crystal	system	theory	remark	ΔE_seg from the slab center, negative if favorable [eV per Nd]
unsupported 6-cation-layer (100) slab cleaved from ferroelectric o-HfO2 (Pca21)	polar axis [001], bare (1×2) slab, 2 Nd on Hf sites and 1 oxygen vacancy per 51 Å², dopants in the topmost cation layer	r2SCAN on r2SCAN+rVV10 geometries	the same calculation in r2SCAN+rVV10 missed its lab check; the doped film is only metastable; includes a lasting rearrangement of the host; the doped film is only metastable with the dopants in the middle; includes a rearrangement of a face with the dopants in the middle	-1.030